Calculated properties

| Compound | Space group | System | Functional | Remark | Result |
|---|---|---|---|---|---|
| Bi4S3Se3 | C2/m | - | PBE+D3 | doubtful: it includes the strain energy of another functional's geometry | E_form -0.43 eV atom⁻¹ |
| silicon(IV) oxide | C2, No. 5 | neutral oxygen vacancy defect (Vac(O)) (site 3 of 5), 24-atom simulation cell, O-rich chemical potentials | MACE-MPA-0+D3(BJ) (machine-learned potential) | - | energy of formation 6.16 eV |
| sodium yttrium sulfide | R-3m, No. 166 | strontium substitutional on sodium (Sr(Na)), site fraction 1/7 | DFT (r2SCAN) | - | substitutional energy -0.77 eV |
| ordered AlAs0.5Sb0.5 | P-4m2, No. 115 | neutral arsenic vacancy defect (Vac(As)), cell size N_atoms = 32 | RPBE | - | computed ε(lowest unoccupied) − ε(highest occupied) 0.000 eV |
| (110)-oriented CsCl-type ruthenium monoaluminide surface | - | film thickness 12.5 Å | DFT (LDA) | - | vacuum work function 4.99 eV |
| Zr2CO | P4/mmm | (110) surface, 6.9 Å film | DFT (r2SCAN) | - | computed band gap 0.00 eV |
| ordered ZnSe0.5Te0.5 | P3m1, No. 156 | - | DFT (LDA) | - | bulk modulus B 61 GPa |
| β-WB | Cmcm | (001) surface, 10.9 Å film | PET-MAD-S 1.6 (machine-learned potential) | - | specific surface energy 3.54 J m-2 |